Simulation summary

When the reaction Sn-O + H2O → Sn-OH + H-O of one molecule with one Sn-O bond in amorphous SnO2 (at one 1.97 Å bond picked for a low product, with the attacked Sn bonded to 5 O, and the leaving O to 2 Sn at an angle of 142° to the bond, at the transition state) is calculated with r2SCAN+rVV10 (remark: a learned potential made the glass; other bonds change too; the attacked bond doesn't fully break), the imaginary frequency (rest of the glass fixed) is 734 1/cm, the Sn–O distance for the scissile bond (attacked to departing atom) is 2.04 Å, the internuclear distance r between the attacked tin and the oxygen of the attacking molecule is 2.50 Å, the distance between the O of the molecule and the transferred H is 1.14 Å and the leaving O–transferred H separation is 1.34 Å.